Computed values

According to r²SCAN, trigonal LaZn₂P₂ (#164) has a total magnetic moment per atom of 0.0 μ_B/atom.
According to r²SCAN, RbBaIrH6 (F-43m) has a total magnetic moment per atom of 0.0 μ_B/atom.
According to r2SCAN+rVV10, NaLaCdAs2 (Cmc21) has a total magnetic moment per atom of 0.0 μ_B/atom.
At the PBEsol level, rhombohedral LiCoNbSe₄ (#160) shows a total magnetic moment per atom of 0.0 μ_B/atom.